DFT results

Crystal & Space group & Theory & Remark & Net moment [μB/atom] \\
\hline
HfNi4As2 & P42/mnm & r²SCAN & - & 0.0 \\
CaMg2F6 & P-31m & r²SCAN & - & 0.0 \\
NdCrB4 & Pbam & r²SCAN & 4f moments left out & 0.0 \\
BeSiP2 & I-42d & optB86b-vdW & - & 0.0 \\
HgSb2 & P-3m1 & r2SCAN+rVV10 & - & 0.0 \\
Mg2Ga2Te2S3 & P-3m1 & r2SCAN+rVV10 & - & 0.0 \\
Sc2Se2S & C2/m & r²SCAN & - & 0.0 \\
Na2PbBr4 & Cmmm & HSEsol & - & 0.0 \\
ScRu2B3 & Cmcm & r²SCAN & the magnetic order is undecided & 0.0 \\
Pd5SnP & P4/mmm & r²SCAN & - & 0.0 \\
PbGa3O6 & R-3 & r²SCAN & - & 0.0 \\
TiCr3Mn2B4 & Amm2 & r²SCAN & - & 0.0 \\
Ba2SnS3F2 & Pnma & r²SCAN & - & 0.0 \\
Li2MgGeO4 & Pc & r²SCAN & - & 0.0 \\
Ti2NbBi & P4/mmm & r2SCAN+rVV10 & - & 0.0 \\
Ca2Mn3O8 & C2/m & r2SCAN+U & the magnetic order is undecided & 0.7 \\
BiSb3S6 & Pmn21 & r2SCAN+rVV10 & - & 0.0 \\
TaSe4 & P4/mcc & r2SCAN+rVV10 & - & 0.0 \\
GaTaO4 & I41md & r2SCAN+U & - & 0.0 \\
BaSrO2 & R-3m & r²SCAN & - & 0.0 \\
AlSe & R3m & r²SCAN & - & 0.0 \\
DyFe4Be & P6/mmm & r²SCAN & 4f moments left out & 1.4 \\
farringtonite (Mg3(PO4)2) & - & HSE & - & 0.0 \\
Ca2NiO4 & I4/mmm & r²SCAN & the magnetic order is undecided & 0.0 \\
Lu2CBi & P63/mmc & r²SCAN & - & 0.0 \\
Y2MgGa2 & P4/mbm & r²SCAN & - & 0.0 \\
K2Mg6Pb3 & P-62m & r²SCAN & - & 0.0 \\
Mo2As3P & Cm & r²SCAN & - & 0.0 \\
mitrofanovite Pt3Te4 & - & r2SCAN+rVV10 & - & 0.0 \\
Ti2Ta3B6 & Cmmm & r²SCAN & - & 0.0 \\
Rh3Te8 & R-3 & r2SCAN+rVV10 & - & 0.0 \\
Bi5S7 & C2/m & r2SCAN+rVV10 & - & 0.0 \\